| Crystal | Symmetry | Method | Result |
|---|---|---|---|
| Zn5NiZr | P4/mmm | r2SCAN meta-GGA | C11 193 GPa; C12 33.9 GPa; C13 94.0 GPa; C33 157 GPa; C44 75.2 GPa; C66 42.7 GPa |
| Ni5CaSi2 | Immm | r2SCAN meta-GGA | modulus of rigidity 72.7 GPa; elastic modulus (E) 185 GPa; Poisson's ratio ν 0.27; density 6.11 g/cc; B 134 GPa; elastic anisotropy (universal index) 0.54 |